a-HfO2 (6.7 OH/nm²), surface Hf atom (bonded to 7 O; 3.1 Å below the adsorbate-free surface's top heavy atom) beside intact adsorbed TiF4, at a coverage of 0.84/nm²; HSE06 ΔSCF on r2SCAN+rVV10 geometries (remark: its lab check passed, but had no case like this; one small patch, and a learned potential made the glass; partly dissociated, with a bond stretched by over 18%; its calibration, in a metal, may not carry over; a bond of the surface opens; less sure for a transition metal in a compound); core-level Hf 4f7/2 binding energy (from the vacuum level of the adsorbate-free surface, calibrated to one measured line): 21.09 eV